Computed values

When gaseous MoH4 (name: molybdenum tetrahydride) is calculated with ωB97X-D3(BJ), the Hirshfeld charge on the Mo atom is 0.54 e, the Hirshfeld charge on each H atom is -0.14 e, the Hirshfeld spin population on the Mo atom is 1.95 and the Hirshfeld spin population on each H atom is 0.01.
When the gas-phase reaction ZnMe(OH) → ZnMe + OH is calculated with CCSD(T)//PBE0-D3(BJ) (remark: not checked against measurements), the bond dissociation enthalpy at 298 K is 438.9 kJ/mol.
When an O atom (neighbours Ga at 1.86 Å (which has 3 O), Ga at 1.94 Å (5 O), In at 2.07 Å (7 O); 3.32 Å from the defect) at an O vacancy (charge 0; the missing O was bonded to 1 In and 2 Ga; nearest metals Ga at 1.6 Å, In at 1.6 Å, Ga at 2.7 Å, Ga at 3.0 Å and In at 3.2 Å) in amorphous In-Ga oxide (In:Ga = 1:1) is calculated with LAK on r2SCAN geometries (remark: such values missed their lab check; a learned potential made the glass), the quadrupole coupling C_Q of ¹⁷O is 5.08 MHz and the field-gradient asymmetry η is 0.53.
We ran RPA on r2SCAN's orbitals on Na interstitial in a-TiO2 (+1 charge state, average over supercells) (remark: not checked against measurements; a learned potential made the glass; from 1 of 3 cells) and found that its change from r2SCAN in the barrier to migrate 10 Å from its lowest site is 0.00 eV.
When the reaction Ru(tmm)(CO)3* → Ru(tmm)(CO)2* + CO* on Ru(0001) precovered with 7.5 NH per nm² (1.59 nm² cell, tmm: trimethylenemethane) is calculated with rev-vdW-DF2 (remark: the barrier may be too high, as the path starts above the reactants' lowest state; an earlier saddle may be higher), the Ru-C distance in the transition state (breaking bond) is 2.88 Å, the magnitude of the transition state's imaginary frequency (rigid slab) is 83 cm-1, the net Bader charge on the adsorbate in the transition state is -0.99 e and the zero-point correction to the forward barrier is 0.00 eV.
We ran PBE0-D3(BJ)/SMD//B3LYP-D4 on the cleavage of the Si–O bond by aqueous OH⁻ in the SiF3-OSi(OH)F2 cluster model of SiO2 (3 additional explicit water molecules, 1 M etchant, associative mechanism) (remark: this method missed its lab check) and found that its Gibbs energy of the fourth transition state relative to the separated reactants (Si-O breaks and 3 H transfers, 25 °C) is -34.7 kJ/mol and its Gibbs energy of the product complex relative to the separated reactants (25 °C) is -86.3 kJ/mol.
When fluorine adatom on the aluminum-terminated Al3Ta(110) surface is calculated with detailed balance with unit sticking on optB88-vdW//rev-vdW-DF2 (remark: the same calculation in rev-vdW-DF2 missed its lab check on binding energies), the log10 of the desorption rate constant in s⁻¹ (200 °C) is -44.4, the log10 of the desorption rate constant in s⁻¹ (300 °C) is -34.1 and the log10 of the desorption rate constant in s⁻¹ (400 °C) is -26.9.
When the reaction O-H* + MoCl5 → O-MoCl4* + HCl at a full inhibitor layer of butylphosphonic acid (bound by BuPO3H2 + OH* → PC4H10O3* + H2O; 3.3 per nm²), less one molecule per cell, on OH-terminated amorphous HfO2 (6.7 OH nm⁻²) (surface cell area 1.19 nm², p = 10 Pa) is calculated with transition-state theory on HSE06-D3(BJ)//r2SCAN+rVV10 (remark: not checked against measurements; from a constrained structure, not a true saddle; one patch of a glass that a learned potential made; with estimated vibrations), the Arrhenius activation energy of the reaction from the adsorbed state (400 °C) is 0.46 eV, the log10 of the rate constant of the reaction from the adsorbed state in s⁻¹ (400 °C) is 9.8 and the log10 of the reaction probability per collision (400 °C) is 0.0.
When the aqueous conversion of [Co(NH3)6]²⁺ (octahedral, quartet) to [Co(NH3)6]²⁺ (octahedral, doublet) is calculated with ωB97M-V/SMD//B3LYP-D4 with no outer waters (remark: not checked against measurements), the standard Gibbs energy change at 25 °C is 40.9 kJ/mol.
When Y-substituted polar orthorhombic HfO2 with Y on 12.5% of cation sites and 3.12% of the O sites vacant to compensate it (zero external stress, one special quasi-random Hf28Y4O62 cell, domain-wall-free switching with interchange of the spacer and polar layers) is calculated with r²SCAN (remark: not checked against measurements), the switching barrier is 48.8 meV per formula unit, the energy of the reversed state relative to the start, with the dopants left in place is 39.8 meV per formula unit and the spontaneous polarization (half the charge switched along c) is 41.2 μC/cm².
When initially clean NiSi(010) (Pnma setting, b the shortest axis) after adsorption of 10.6 H/nm² (periodic surface cell, 1.13 nm² in area) is calculated with r2SCAN+rVV10 (remark: a rebuilt layer, which a real surface needn't reach; the starting surface has a lower form), the mean Bader charge before the modification (surface Ni bonded to 1 H of the added atoms) is -0.41 e, the mean Bader charge after the modification (surface Ni bonded to 1 H of the added atoms) is -0.41 e, the mean length of the intact back bonds to Si before the modification (surface Ni bonded to 1 H of the added atoms) is 2.285 Å and the mean length of the intact back bonds to Si after the modification (surface Ni bonded to 1 H of the added atoms) is 2.263 Å.
We ran r2SCAN+rVV10//PBE0-D3(BJ) on the gas-phase reaction WOI → WO + I (remark: not checked against measurements; spin-orbit coupling is treated only roughly; a ground state's spin is unsure) and found that its reaction enthalpy at 298 K is 344.3 kJ/mol.
When the gas-phase dissociative ionization e⁻ + GaMe(OH) → Ga(OH) + CH3⁺ + 2 e⁻ is calculated with CCSD(T)//ωB97X-D3(BJ) (remark: not checked against measurements), the thermochemical threshold energy at 0 K is 10.67 eV.
We ran r2SCAN+rVV10 on the etch step (*NH)(*O)2SiF + HF(g) + HF(g) → (*NH)(*O)SiF2 + *OH + HF(g) (HF breaking the Si-O back bond, with a second HF as the proton's relay; NH in place of one of the site's O neighbours) on α-cristobalite SiO2(101) surface with 4.9 single silanols/nm² (simulation box with 1.63 nm² in-plane area) (remark: not checked against measurements) and found that its co-adsorption energy of both molecules before reaction (negative if bound) is -1.27 eV, its reaction energy (from the separated reactants to the separated products) is 0.11 eV, its reaction energy (from the separated reactants to the separated products, at the best site found) is -0.42 eV and its reaction energy (from the separated reactants to the adsorbed products, before desorption) is -0.42 eV.
We ran GGA-PBEsol on amorphous solid Ti54Si36N10 (prepared by the melt-quenching technique) (remark: a learned potential made the glass) and found that its density of states at the Fermi level is 0.66 states/(eV atom).
We ran HSE06 (relaxed in HSE06) on hydrogen interstitial (H_i) in a-In-Ga-Zn-O with In:Ga:Zn = 1:4:1 (174-atom supercell, sample 8) (remark: a learned potential made the glass; the activation energy is too high, to judge by measurements) and found that its long-range migration barrier from the deepest site (charge +1) is 1.60 eV.
When H2(ads) on a-Al2O3, OH site density 7.2 /nm² (molecular adsorbate, areal density 0.90 nm⁻²) is calculated with r2SCAN+rVV10 (remark: one small patch, and a learned potential made the glass; the surface is metastable, as it has a lower form), the deformation energy of the surface is 0.00 eV, the deformation energy of the adsorbate is 0.00 eV, the interaction energy of the deformed adsorbate and surface is -0.13 eV, the nonlocal dispersion term of the adsorption energy is -0.07 eV, the zero-point energy change on adsorption is 0.08 eV and the highest harmonic wavenumber of the adsorbate is 4297 cm-1.
When Cu_Si in 4H-SiC (P63mc, no. 186) (4H polytype, charge +1, spin 1, on the hexagonal site of Si, about C1 symmetry, nucleus: C with 3 Si at 1.87 Å and 1 Cu at 2.02 Å, with the most spin, mean of 2 alike) is calculated with HSE, the isotropic ¹³C hyperfine coupling a is 28.9 MHz, the axial ¹³C hyperfine coupling b (A∥ = a + 2b) is 19.1 MHz, the net spin on the atom (in its Voronoi cell) is 0.417 electrons, the net s spin on the atom (in its PAW sphere) is 0.015 electrons and the net p spin on the atom (in its PAW sphere) is 0.224 electrons.
We ran HSE06 on r2SCAN geometries on a Ga atom (neighbours O at 1.81, 1.84, 1.85 and 1.91 Å; nearest metal Ga at 3.05 Å; 2.23 Å from the defect) at an O vacancy (charge +1; the missing O was bonded to 3 Ga; nearest metals Ga at 1.9 Å, Ga at 2.2 Å, Ga at 2.6 Å, Ga at 2.7 Å and Ga at 2.9 Å) in amorphous Ga2O3 (remark: a learned potential made the glass; this form is never the stable one in HSE06) and found that its net s spin on the atom (in its PAW sphere) is 0.002 electrons, its net p spin on the atom (in its PAW sphere) is 0.002 electrons and its net d spin on the atom (in its PAW sphere) is 0.001 electrons.
When the formation of the CF3CFI⁺/F⁻ ion pair in electron collisions with free C2F5I molecules (parent molecule: pentafluoroiodoethane) is calculated with CCSD(T)//ωB97X-D3(BJ) (remark: not checked against measurements), the thermochemical threshold energy at 0 K is 10.07 eV.
When an O atom (bonded to 3 Ga; 3.08 Å from the defect) at an O vacancy holding one H (charge -1; as H on metal; the missing O was bonded to 2 Ga and 2 Zn; nearest metals Ga at 1.4 Å, Ga at 1.7 Å, Ga at 2.1 Å, Ga at 3.0 Å and Ga at 3.6 Å) in amorphous Ga-Zn oxide (Ga:Zn = 5:1) is calculated with r²SCAN (remark: such values missed their lab check; a learned potential made the glass; metals trap two of the electrons, and in HSE06 such forms are almost never as stable as charge +1), the quadrupole coupling C_Q of ¹⁷O is 5.29 MHz and the field-gradient asymmetry η is 0.43.
We ran r²SCAN on oxygen vacancy near the a-Al2O3/a-In3GaZn2O8 interface (interface 2, depth 0.6 Å into a-In3GaZn2O8, CN(Al) = 1, CN(Ga) = 1, CN(In) = 1) (remark: one site in one model; not converged with the cell's size; a lower structure may be missing; the same calculation in HSE06 missed its lab check) and found that its effective correlation energy U (charge +1) is -0.37 eV.
When layered hexagonal (held flat) AlN with Si on 18.8% of the cation sites and compensating vacancies on 6.25% of the cation sites (stress-free, one quasi-random Al36Si9N48 cell) is calculated with r2SCAN+rVV10, the effective coordination number of Al is 4.5, the mean bond length of Al is 1.926 Å, the effective coordination number of Si is 4.0, the mean bond length of Si is 1.791 Å, the effective coordination number of N is 4.1 and the mean bond length of N is 1.892 Å.
When a free-standing 1.12 nm thick (110) film of W (Im-3m) (5 atomic layers, 300 K, current along [001]) is calculated with RPBE on rescaled r2SCAN geometries (remark: not checked against measurements), the ballistic conductance per width (Fermi level shifted by -0.2 eV) is 15.6 G₀/nm, the ballistic conductance per width (Fermi level shifted by -0.1 eV) is 15.7 G₀/nm, the ballistic conductance per width (Fermi level shifted by +0.1 eV) is 19.1 G₀/nm and the ballistic conductance per width (Fermi level shifted by +0.2 eV) is 20.2 G₀/nm.
We ran HSE on interstitial Ta in HfZrO4 (P21) (an ordered alloy) (remark: this charge state isn't settled) and found that its distance from the Ta atom to its nearest neighbour, O (charge +5) is 1.90 Å, its distance from the Ta atom to its nearest neighbour, O (charge +4) is 1.92 Å and its distance from the Ta atom to its nearest neighbour, O (charge +1) is 2.08 Å.
We ran B3LYP-D4/C-PCM on the first intermediate in the aqueous cleavage of the Si-Si bond of SiH2(OH)-Si(OH)3 (a cluster model of silicon) by F⁻ (3 further explicit waters, etchant at 1 mol/L, associative path; at this point: adduct) and found that its Si-Si distance (bond to the leaving group) is 2.356 Å, its Si-F distance (new bond) is 2.113 Å and its angle between the new bond and the bond to the leaving group is 83 degrees.
We ran HSE on H_i in a-In-Ga-O (In:Ga = 2:1) (N = 180 atoms, sample 5, EF − E_CBM = 0, with respect to ½H2) (remark: a learned potential made the glass; the activation energy is too high, to judge by measurements) and found that its lowest formation energy plus long-range migration barrier (charge +1) is 0.00 eV.
We ran HSE06 on r2SCAN geometries on an In atom (neighbours O at 2.13, 2.14, 2.21, 2.23 and 2.30 Å; nearest metal Zn at 2.90 Å; 2.03 Å from the defect) with the most spin in its sphere at an O vacancy (charge +1; the missing O was bonded to 2 In, 1 Ga and 1 Zn; nearest metals Zn at 1.8 Å, In at 2.0 Å, Ga at 2.1 Å, In at 3.1 Å and Ga at 3.6 Å) in amorphous InGaZnO4 cooled from the melt at 3 K/ps (remark: a learned potential made the glass; it may ionize in a larger cell; this form is never the stable one in HSE06) and found that its net s spin on the atom (in its PAW sphere) is 0.097 electrons, its net p spin on the atom (in its PAW sphere) is 0.068 electrons and its net d spin on the atom (in its PAW sphere) is 0.011 electrons.
When the Mo(2 1 1) surface (Im-3m, no. 229) (15.4 Å thick slab, relaxed (1×1) surface cell, cleaved between planes 1.29 Å apart, topmost Mo atom) is calculated with r²SCAN, the outward displacement from the bulk site is -0.18 Å, the lateral displacement from the bulk site is 0.05 Å, the Bader charge is -0.15 e and the shortest Mo-Mo distance is 2.506 Å.
We ran LAK ΔSCF on r2SCAN geometries on a Ga atom (with a share of the trapped electrons; neighbours O at 1.84, 1.89 and 1.92 Å; nearest metal In at 2.57 Å; 2.71 Å from the defect) at interstitial H (charge -1; as a hydroxyl; nearest metals In at 2.6 Å, Ga at 2.7 Å, In at 2.7 Å, In at 3.1 Å and Zn at 3.2 Å) in amorphous In-Ga-Zn oxide (In:Ga:Zn = 10:1:1) (remark: not checked against measurements; a learned potential made the glass; metals trap two of the electrons, and in HSE06 such forms are almost never as stable as charge +1; includes a lasting rearrangement of the glass; without the cell's charged background, about 0.2 eV higher per unit of positive charge) and found that its core-level Ga 2p binding-energy shift (relative to its element's mean in the defect-free film) is -0.32 eV.
We ran PBE0-D3(BJ) on gaseous TeH(nPr) and found that its dipole moment is 1.47 D, its HOMO energy is -6.08 eV, its calculated HOMO-LUMO gap is 5.40 eV, its zero-point energy is 264.0 kJ/mol, its standard entropy at 298 K is 342 J/(mol K) and its harmonic wavenumber of the strongest infrared band is 2148 cm-1.
When the reaction Al(CH3CH(CH2)CH3)(EtCp)* → Al(CH3CH(CH2)CH3)* + (EtCp)* on Al/Ir-terminated IrAl(110) is calculated with optB88-vdW//rev-vdW-DF2 (remark: this method puts whole depositions too far uphill), the reaction energy (each species adsorbed separately) is -0.09 eV.